Computed values

Task: estimate the HSE06 on r2SCAN geometries result for an O atom (neighbours Ga at 1.82 Å (which has 4 O), Zn at 1.94 Å (4 O), In at 2.13 Å (4 O); 2.93 Å from the defect) at an O vacancy holding one H (charge -1; as H on metal; the missing O was bonded to 1 In and 2 Ga; nearest metals Ga at 1.6 Å, In at 2.1 Å, Ga at 2.5 Å, Zn at 3.4 Å and In at 3.5 Å) in underdense amorphous InGaZnO4 of density 5.53 g/cm³ (remark: such values missed their lab check; a learned potential made the glass; metals trap two of the electrons, and in HSE06 such forms are almost never as stable as charge +1; includes a lasting rearrangement of the glass).
Answer: ¹⁷O quadrupolar coupling constant C_Q 6.10 MHz and quadrupolar asymmetry parameter η_Q 0.41